Simulation summary

At the ωB97X-D3(BJ) level, an intermediate species in the vapor-phase ligand exchange of Rh(CH₃)₃F₃ with Al(CH₃)₃ producing Rh(CH₃)₄F₂ and Al(CH₃)₂F (doublet, whose only reacting bonds are the old Al-C and the new Al-F, off the path) shows a Hirshfeld partial charge summed over the first reactant's atoms of -0.27 e and an α minus β electron population on the first reactant's atoms of 0.01.